Calculations on ZrTaMo2 (Imm2) with r2SCAN yield a spectral width of the hyperbolic regime of 0.00 eV and a ⟨ε2^inter⟩ (800–2500 nm) of 44.

Calculations on the Sr-Pd-Sn compound SrPd2Sn2 (#139) with r2SCAN yield a spectral width of the hyperbolic regime of 0.00 eV and a ⟨ε2^inter⟩ (800–2500 nm) of 17.

Calculations on Ba2Pt4Ga3Si (P-4m2) with r2SCAN yield a spectral width of the hyperbolic regime of 0.00 eV and a ⟨ε2^inter⟩ (800–2500 nm) of 36.

With r2SCAN, we obtain for the Pr-Cu-Sn compound PrCuSn (#194) a spectral width of the hyperbolic regime of 0.06 eV and a ⟨ε2^inter⟩ (800–2500 nm) of 28.

Calculations on the Ca-La-Pt-Ga compound CaLaPtGa (#38) with r2SCAN yield a spectral width of the hyperbolic regime of 0.00 eV and a ⟨ε2^inter⟩ (800–2500 nm) of 40.

With r2SCAN+rVV10, we obtain for Sn5AsTe4 (#139) a spectral width of the hyperbolic regime of 0.00 eV and a ⟨ε2^inter⟩ (800–2500 nm) of 28.

Calculations on SrLaZn10 (Pmmm) with r2SCAN yield a spectral width of the hyperbolic regime of 0.00 eV and a ⟨ε2^inter⟩ (800–2500 nm) of 34.

With r2SCAN, we obtain for the Fe-Pt-Au compound FePtAu2 (#99) a spectral width of the hyperbolic regime of 0.00 eV and a ⟨ε2^inter⟩ (800–2500 nm) of 35.

Calculations on the Ca-Mg-Pt-Ga compound CaMgPtGa (#12) with r2SCAN yield a spectral width of the hyperbolic regime of 0.00 eV and a ⟨ε2^inter⟩ (800–2500 nm) of 36.

With r2SCAN, we obtain for the Ba-Ag-Au-Ga compound Ba2AgAu3Ga4 (#115) a spectral width of the hyperbolic regime of 0.00 eV and a ⟨ε2^inter⟩ (800–2500 nm) of 36.

Calculations on the Sc-Al compound Sc3Al5 (#63) with r2SCAN yield a spectral width of the hyperbolic regime of 0.00 eV and a ⟨ε2^inter⟩ (800–2500 nm) of 38.

With r2SCAN, we obtain for the Ag-Ga compound AgGa5 (#123) a spectral width of the hyperbolic regime of 0.00 eV and a ⟨ε2^inter⟩ (800–2500 nm) of 72.

Calculations on the Rh-Cu-Zn compound Rh5CuZn6 (#71) with r2SCAN yield a spectral width of the hyperbolic regime of 0.00 eV and a ⟨ε2^inter⟩ (800–2500 nm) of 24.

Calculations on Ag2Au2Sb (silver gold antimonide) (#127) with r2SCAN yield a spectral width of the hyperbolic regime of 0.00 eV and a ⟨ε2^inter⟩ (800–2500 nm) of 34.

Calculations on Ni2RhP (nickel rhodium phosphide) (#63) with r2SCAN yield a spectral width of the hyperbolic regime of 0.00 eV and a ⟨ε2^inter⟩ (800–2500 nm) of 47.

With r2SCAN, we obtain for the Ti-Ag-Zn compound TiAgZn (#129) a spectral width of the hyperbolic regime of 0.00 eV and a ⟨ε2^inter⟩ (800–2500 nm) of 52.

Calculations on the La-Mg-Rh-Pt compound La2Mg4RhPt (#38) with r2SCAN yield a spectral width of the hyperbolic regime of 0.00 eV and a ⟨ε2^inter⟩ (800–2500 nm) of 33.

Calculations on the Y-Cu-Ga compound YCu2Ga3 (#191) with r2SCAN yield a spectral width of the hyperbolic regime of 0.00 eV and a ⟨ε2^inter⟩ (800–2500 nm) of 24.

With r2SCAN, we obtain for the Mg-Pt-Al compound MgPtAl4 (#63) a spectral width of the hyperbolic regime of 0.00 eV and a ⟨ε2^inter⟩ (800–2500 nm) of 47.

With r2SCAN, we obtain for the Ca-Sc-Ir compound CaSc4Ir5 (#123) a spectral width of the hyperbolic regime of 0.00 eV and a ⟨ε2^inter⟩ (800–2500 nm) of 52.

With r2SCAN, we obtain for the Zr-Ru-Zn compound Zr4Ru3Zn (#47) a spectral width of the hyperbolic regime of 0.00 eV and a ⟨ε2^inter⟩ (800–2500 nm) of 33.

With r2SCAN, we obtain for the Ba-Mg compound BaMg3 (#63) a spectral width of the hyperbolic regime of 0.00 eV and a ⟨ε2^inter⟩ (800–2500 nm) of 43.

With r2SCAN, we obtain for SrPtGe2Si (#107) a spectral width of the hyperbolic regime of 0.00 eV and a ⟨ε2^inter⟩ (800–2500 nm) of 31.

With r2SCAN, we obtain for the Ba-In compound BaIn3 (#63) a spectral width of the hyperbolic regime of 0.00 eV and a ⟨ε2^inter⟩ (800–2500 nm) of 41.